Simulation summary

PET-OMat-S (machine-learned potential) run on Sn3Ge2SiN8 [#160], at 6 GPa finished: volume = 11.2 Å³/atom
SevenNet-l3i5 (machine-learned potential) run on CdGeN2 [I-42d] finished: volume = 13.5 Å³/atom
PBEsol run on MgLa2Zn [P4/mmm] finished: density of states within about 0.2 eV of the Fermi level = 0.899 states/eV per atom, mean Fermi velocity = 3.279 10⁵ m/s, shear modulus (Hill average) = 21.69 GPa, Young's modulus (Hill average) = 55.71 GPa, elastic constant C11 = 59.01 GPa, elastic constant C12 = 38.78 GPa
HSE06 run on scandium indium aluminum nitride Sc3In3Al2N8 [#10], -2% uniaxial strain along [010] finished: computed band gap = 3.12 eV